With LDA, we obtain for Pb₄HgSnTe₆ in #164 (remark: doubtful: it includes the strain energy of another functional's geometry) a formation energy of -0.30 eV/atom.